First-principles data

1. B3 Fe1 Ni2 (C2/m): MACE-MPA-0 (machine-learned potential) lowest q = 0 optical phonon frequency ν_opt (minus sign if imaginary) 131.2 cm-1
2. ordered InSe0.75S0.25 (P3m1): MACE-MPA-0+D3(BJ) (machine-learned potential) lowest q = 0 optical phonon frequency ν_opt (minus sign if imaginary) 17.56 cm-1
3. titanium(IV) sulfide, atomically thin sheet, on the lattice of ZrS2: GGA-PBE lowest q = 0 optical phonon frequency ν_opt (minus sign if imaginary) -99.78 cm-1
4. In2GaSb3 (Imm2): GGA-PBEsol lowest q = 0 optical phonon frequency ν_opt (minus sign if imaginary) 41.90 cm-1
5. ordered Cd0.2Mg0.8O (I-4m2): PET-OMat-S (machine-learned potential) lowest q = 0 optical phonon frequency ν_opt (minus sign if imaginary) 77.29 cm-1
6. indium(III) iodide, atomically thin sheet: GGA-PBEsol lowest q = 0 optical phonon frequency ν_opt (minus sign if imaginary) 36.78 cm-1
7. rock-salt titanium monocarbide (Fm-3m), +1.5% biaxial strain in the (001) plane, other dimensions held: PET-OMat-S (machine-learned potential) lowest q = 0 optical phonon frequency ν_opt (minus sign if imaginary) 422.2 cm-1
8. ideal β-cristobalite silicon dioxide: PET-OMAD-S+D3(BJ) (machine-learned potential) lowest q = 0 optical phonon frequency ν_opt (minus sign if imaginary) -95.88 cm-1